## Li2UPuF8 in I-4
r2SCAN+U results
dNN(Li–F): 1.90 angstrom
dNN(Pu–F): 2.37 angstrom
dNN(U–F): 2.40 angstrom

## Y3RhSi3 in C2/m
DFT (r2SCAN) results
mean atoms-in-molecules (AIM) charge on Y: 1.57 e
mean atoms-in-molecules (AIM) charge on Rh: -1.26 e
mean atoms-in-molecules (AIM) charge on Si: -1.15 e

## Cs2CaPuCl6 in Fm-3m
r2SCAN+U results
magnetization M: 0.60 μ_B/atom

## CaMgAg in Cmcm
DFT (r2SCAN) results
unscreened intraband plasma energy: 5.42 eV
lowest bare plasma energy over all polarisations: 4.59 eV
lowest plasmon energy: 8.97 eV
Q_LSP (−ε′/ε″) at 633 nm: 1.6
αs (opaque sample): 22 %
visible light transmittance of a 10 nm film: 42 %

## Li2NiRh2O6 in C2/m
hybrid DFT (HSE06) results
theoretical energy gap: 0.37 eV

## BaSn3Sb4 in Pnma
r2SCAN+rVV10 results
theoretical energy gap: 0.00 eV

## pseudowollastonite-type BaGeO3 in C2/c
DFT (r2SCAN) results
energy separation between the two highest valence bands: 0.00 eV

## AgAl(SeO4)2 in P-3
DFT (r2SCAN) results
mean atoms-in-molecules (AIM) charge on Ag: 0.78 e
mean atoms-in-molecules (AIM) charge on Al: 2.62 e
mean atoms-in-molecules (AIM) charge on Se: 3.03 e
mean atoms-in-molecules (AIM) charge on O: -1.18 e

## Ca(VO)2(PO4)2·4H2O in P1
r2SCAN+U results
O 2p orbital occupancy per atom: 5.0
normalized first moment of the occupied O 2p projected density of states about the VBM: -4.58 eV

## La2PdSn6 in Amm2, 119Sn Mössbauer effect
DFT (r2SCAN) results
mean IS (vs. CaSnO3 or SnO2): 2.08 mm/s

## FeC4O4Br2 in C2, 57Fe Mössbauer spectrum
r2SCAN+rVV10 results
⟨δ⟩ relative to α-Fe: -0.08 mm/s

## MnNiCuZn in F-43m
DFT (r2SCAN) results
average volume per atom: 12.3 Å3/atom